Computed values

Ti2SnMo(PO4)6 (R3)
functional: r2SCAN+U+rVV10
density: 3.22 g/cm³

HfAl4C4 (P-3m1)
functional: r2SCAN
density: 5.28 g/cm³
energy above competing phases: 15 meV/atom
cohesive energy: 6.09 eV/atom

CaRhPd₆ (P6₃/mmc, #194)
functional: r2SCAN
density: 10.37 g/cm³
energy above competing phases: 53 meV/atom
cohesive energy: 4.25 eV/atom
states at Fermi level: 1.05 per eV per atom

YThCu₆Be₄ (P6/mmm, #191)
functional: r2SCAN
density: 7.48 g/cm³
energy above competing phases: 36 meV/atom
cohesive energy: 4.20 eV/atom
states at Fermi level: 0.44 per eV per atom

In₈Ge₆BPO₂₈ (Cm, #8)
functional: r2SCAN
density: 5.59 g/cm³
energy above competing phases: 37 meV/atom
cohesive energy: 4.87 eV/atom

KAsTeO₆ (P-31c, #163)
functional: r2SCAN
density: 4.25 g/cm³
energy above competing phases: -67 meV/atom
cohesive energy: 3.97 eV/atom

BiScO₄ (P2/c, #13)
functional: r2SCAN
density: 6.97 g/cm³
energy above competing phases: 23 meV/atom
cohesive energy: 5.08 eV/atom

Ca₃AuV₁₂O₃₂ (P1, #1)
functional: HSE06
density: 3.62 g/cm³
energy above competing phases: 66 meV/atom

Ti₅MnC₆ (C2/m, #12)
functional: r2SCAN
density: 5.12 g/cm³
energy above competing phases: 61 meV/atom
cohesive energy: 6.79 eV/atom
states at Fermi level: 0.12 per eV per atom

Rb₃AuIn₈ (I-4m2, #119)
functional: r2SCAN+rVV10
density: 5.87 g/cm³
energy above competing phases: 17 meV/atom
cohesive energy: 2.54 eV/atom
states at Fermi level: 0.23 per eV per atom

HfCoGa (P-62m, #189)
functional: r2SCAN
density: 11.27 g/cm³
energy above competing phases: -7 meV/atom
cohesive energy: 5.16 eV/atom
states at Fermi level: 0.58 per eV per atom

Sn₉As₆OS₂ (P1, #1)
functional: r2SCAN
density: 5.70 g/cm³
cohesive energy: 3.28 eV/atom
states at Fermi level: 0.186 per eV per atom

Al₂VO₄ (Pnma, #62)
functional: r2SCAN+U
density: 3.92 g/cm³
energy above competing phases: 95 meV/atom

In₂Ga₇Te₉ (C2/m, #12)
functional: r2SCAN+rVV10
density: 4.98 g/cm³
energy above competing phases: 29 meV/atom
cohesive energy: 3.10 eV/atom

Li₈Ba₁₆Sc₈AlSi₁₅ (P1, #1)
functional: r2SCAN
density: 3.65 g/cm³
energy above competing phases: -4 meV/atom
cohesive energy: 3.66 eV/atom
states at Fermi level: 0.03 per eV per atom

NaSc₄N₃ (R-3m, #166)
functional: r2SCAN
density: 3.26 g/cm³
energy above competing phases: 84 meV/atom
cohesive energy: 5.51 eV/atom
states at Fermi level: 0.25 per eV per atom

Cs₂Pt(CN)₄ (I4/mcm, #140)
functional: r2SCAN
density: 3.82 g/cm³
energy above competing phases: 19 meV/atom
cohesive energy: 5.41 eV/atom

Nb5WOs2 (P3121)
functional: r2SCAN
density: 12.73 g/cm³
energy above competing phases: -2 meV/atom
cohesive energy: 7.31 eV/atom
states at Fermi level: 0.46 per eV per atom

SnGeTeS (P6₃mc, #186)
functional: r2SCAN
density: 5.11 g/cm³
energy above competing phases: 48 meV/atom
cohesive energy: 3.31 eV/atom

BaSi2O5 (Pnma)
functional: r2SCAN+rVV10
density: 3.82 g/cm³
energy above competing phases: -5 meV/atom
cohesive energy: 6.45 eV/atom
measured: density = 3.73 g/cm³ (given as specific gravity)

MgMnHfO4 (P4122)
functional: r2SCAN+U
density: 6.30 g/cm³
energy above competing phases: 13 meV/atom

β-Hf₂O(PO₄)₂
functional: r2SCAN
density: 5.50 g/cm³
cohesive energy: 6.58 eV/atom

BiMgTaO₆ (P4₂nm, #102)
functional: r2SCAN
density: 7.79 g/cm³
cohesive energy: 5.46 eV/atom

Bi₇SbO₁₂ (Pm, #6)
functional: r2SCAN
density: 8.67 g/cm³
cohesive energy: 3.89 eV/atom